DFT results

Mg₂Co₅B₄ (Pbam); DFT (r2SCAN); magnetization M: 0.32 Bohr magnetons per atom
Ba₅GeBr₄ (I4/m); DFT (r2SCAN); magnetization M: 0.00 Bohr magnetons per atom
Y₇Cu₃Te₁₂ (P1); r2SCAN+rVV10; ΔHf: -1.34 eV per atom
TiNi6Zn (P4/mmm); DFT (r2SCAN); V/N: 11.2 A^3/atom
Ca₂BiH (P4/nmm); G0W0 from r2SCAN, with spin-orbit coupling where it matters, at 300 K; hole DOS effective mass (G0W0): 0.55 m0
MgNi4As2 (P42/mnm); DFT (PBEsol); K0: 154 GPa
Dy5P4S (I4/m), (310) surface; DFT (r2SCAN); surface energy: 0.83 J m⁻²
CuPN2 (I-42d); DFT (r2SCAN); κL along a at 300 K (BTE, r2SCAN): 13.16 W/mK; κ_lat,b (300 K, BTE, r2SCAN): 13.16 W/mK; lattice thermal conductivity along the c axis at 300 K (BTE, r2SCAN): 16.97 W/mK; phonon mean free path at 50% cumulative lattice thermal conductivity at 300 K (BTE, r2SCAN): 287.5 nm; direction-averaged phonon thermal conductivity of the isotopically pure crystal at 300 K from the Boltzmann transport equation with r2SCAN: 14.48 W/mK; τ_4ph⁻¹/τ_tot⁻¹ for heat-carrying modes (r2SCAN-BTE, T = 300 K): 19.9 %
Ta₂W₅ (I4/mmm), spin-orbit: if heavy; the bands' velocities (r2SCAN, with PBEsol's spin-orbit correction); unscreened plasma frequency (r2SCAN, spin-orbit corrected where applicable): 6.19 eV
ordered Mg₀.₂₅Hg₀.₇₅Te (P4̄3m); DFT (r2SCAN); V/N: 35.1 A^3/atom
Ca₆TiO₈ (Fm3̄m); r2SCANh; V/N: 13.8 A^3/atom
GdNi₂ (Fd3̄m); DFT (r2SCAN); ΔHf: -0.33 eV per atom